compound; space group; method; remark; result
Sr6Bi3P; P2_1/c, No. 14; r2SCAN+rVV10; -; "single-crystal elastic constant C44 15.4 GPa; single-crystal elastic constant C55 10.2 GPa; single-crystal elastic constant C66 17.1 GPa; single-crystal elastic constant C15 -0.7 GPa; single-crystal elastic constant C25 -2.7 GPa; single-crystal elastic constant C35 2.6 GPa"
C24H10Cr2F4O10P2; P-1, No. 2; r2SCAN+rVV10 shifted to the HSE06 gap; -; "energy at which direct absorption first reaches 1 per micrometre 4.10 eV; theoretical absorption threshold measured from the band-gap energy 0.01 eV; energy at which direct absorption first reaches 10 per micrometre 4.12 eV; absorption coefficient at 589 nm from direct transitions 0.00 per μm; maximum theoretical PV efficiency for a 0.5-micrometer-thick absorber (direct absorption only) 0.0 %"
C16H16O7; Fdd2, No. 43; r2SCAN+rVV10; -; E_form -0.31 eV per atom
Sc3Ti; P6_3/mmc, No. 194; DFT (r2SCAN); -; "450 nm reflectance 56 %; 550 nm reflectance 53 %; 633 nm reflectance 56 %; 650 nm reflectance 56 %"
Lu2Sn2O7; Fd-3m; hybrid DFT (HSE06); -; "theoretical Eg (direct) 4.42 eV; theoretical SOC-corrected band gap 4.40 eV; theoretical SOC-corrected minimum direct gap 4.40 eV"
AgAu12Al6; R-3, No. 148; DFT (r2SCAN); -; "interband contribution to ε2 at 3 eV 8.8; interband contribution to ε2 at 5 eV 5.0"
Sc4NiRh3; P4/mmm, No. 123; DFT (r2SCAN); -; D(EF) 0.48 per eV per atom
CoRhTe4; P21/c; DFT (r2SCAN); -; "number of electrons in occupied 5p states per Te atom 4.1; barycentre of the filled part of the Te 5p band referenced to the Fermi energy -4.05 eV"
CsRbRe2O8; R-3m, No. 166; r2SCAN with spin–orbit coupling; -; Eg (r2SCAN+SOC) 4.87 eV
C17H15BrO2; P21; r2SCAN+rVV10; -; "number of electrons in occupied 4p states per Br atom 5.0; DOS-weighted average of E − E_VBM over occupied Br 4p states -2.74 eV"
La3CoIn; C2/m, No. 12; DFT (r2SCAN); -; "magnitude of e²qQ/h at the In site 90.7 MHz; position of the highest-frequency peak in the indium NQR spectrum 15.1 MHz"
CeAl2PuO6; C2, No. 5; r2SCAN+U; -; "energy above the convex hull 3 meV per atom; calculated density 8.32 g/cm^3"
Co2Pt; I4/mmm, No. 139; DFT (r2SCAN); -; "interband contribution to ε2 at 0.5 eV 72; interband contribution to ε2 at 0.75 eV 51; interband contribution to ε2 at 1 eV 45; interband contribution to ε2 at 1.25 eV 41; interband contribution to ε2 at 1.5 eV 33; interband contribution to ε2 at 2 eV 24"
Nb3AsTe3; P6_3/m, No. 176; DFT (r2SCAN); -; bulk modulus K 72 GPa
Li2Ba2TeO6; R-3m; DFT (r2SCAN); -; "Li-site Vzz 0.55 ×10²¹ V/m²; η of the EFG at Li 0.00; magnitude of e²qQ/h at the Li site 0.531 MHz; position of the highest-frequency peak in the lithium NQR spectrum 0.265 MHz; Ba-site Vzz 7.23 ×10²¹ V/m²; η of the EFG at Ba 0.00"
Sr2CrVO6; Fm-3m, No. 225; r2SCAN+U; -; E_form -2.87 eV per atom
Na3H2F; C2/c, No. 15; r2SCAN shifted to the HSE06 gap; -; "refractive index n (λ → ∞) 1.53; ion-clamped dielectric constant 2.35; index of refraction at 589 nm 1.56; birefringence in the long-wavelength limit 0.011; birefringence value (Δn) at λ = 589 nm 0.013; Vd 26"
CaCu4Zn8; I4/mmm; DFT (r2SCAN); -; "interband contribution to ε2 at 3 eV 8.6; interband contribution to ε2 at 5 eV 5.3"
Mn2Ti3Sn(PO4)6; R3; r2SCAN+U; -; "average Mn Bader charge 1.62 e; average Ti Bader charge 2.28 e; average Sn Bader charge 2.75 e; average P Bader charge 3.91 e; average O Bader charge -1.51 e"
Mg2HfCo9; R-3m; DFT (r2SCAN); -; "magnitude of e²qQ/h at the Hf site 1960 MHz; position of the highest-frequency peak in the hafnium NQR spectrum 420 MHz"
La5S6; C2/m, No. 12; r2SCAN+rVV10; -; "single-crystal elastic constant C11 112 GPa; single-crystal elastic constant C12 36.9 GPa; single-crystal elastic constant C13 51.9 GPa; single-crystal elastic constant C22 112 GPa; single-crystal elastic constant C23 52.4 GPa; single-crystal elastic constant C33 95.0 GPa"
DyFe5P3; Pnma, No. 62; DFT (r2SCAN); -; net moment of the non-4f electrons 0.00 μB per formula unit
AcCrUO6; P-31c, No. 163; r2SCAN+U; -; E_form -3.20 eV per atom
MgIr2; P63/mmc; DFT (r2SCAN); metallic, and in good metals electrons carry most of the heat; "electronic thermal conductivity from the Wiedemann–Franz law at 300 K 20 W/(m·K); bulk-to-shear modulus ratio 3.39; P-wave velocity VP 4.65 km s⁻¹; transverse sound velocity 2.14 km s⁻¹; average acoustic velocity 2.41 km s⁻¹; Debye temperature TD 284 K; lower limit of lattice thermal conductivity 0.78 W/(m·K)"
Ti6ZnSn; Pm-3, No. 200; DFT (r2SCAN); -; "3d-projected local density of states at the Fermi level per eV per titanium atom 1.23; 3d-projected local density of states at the Fermi level per eV per zinc atom 0.029; 5s-projected local density of states at the Fermi level per eV per tin atom 0.020; 5p-projected local density of states at the Fermi level per eV per tin atom 0.25"
SrPt2Bi2; P2_1/m, No. 11; r2SCAN+rVV10; -; volume per atom 25.2 Å3/atom
Ti3V2Al3; Immm; DFT (r2SCAN); -; "bare plasma frequency ωpl 1.93 eV; RMS Fermi velocity 1.91 ×10⁵ m/s; ρ·λ 31.2 ×10⁻¹⁶ Ω m²; smallest intraband plasma frequency 1.12 eV; largest principal value of ωp 2.46 eV; ρλ product along the best axis 19.8 ×10⁻¹⁶ Ω m²"
BiAlRhO6; P-31c, No. 163; DFT (r2SCAN); -; "avg. Bader vol. (Bi) 13.7 Å3; avg. Bader vol. (Al) 3.1 Å3; avg. Bader vol. (Rh) 10.4 Å3; avg. Bader vol. (O) 12.0 Å3"
CoAuSnSe3; Cmcm, No. 63; DFT (r2SCAN); -; magnetic moment per atom 0.00 μ_B/atom
Hf3NiGa2Al3; P-62m; DFT (r2SCAN); -; "colour parameter L* 78; a* (CIELAB colour) -1; CIE 1976 b* coordinate 0.00; chroma in the CIE L*a*b* colour space 1"
BaSrNiCu; R3m, No. 160; r2SCAN+rVV10; -; "optical dielectric constant (real part, 633 nm) -0.39; imaginary permittivity ε″ at 633 nm 14"
La2AuGe; P2_1/m, No. 11; DFT (r2SCAN); -; volume per atom 27.9 Å3/atom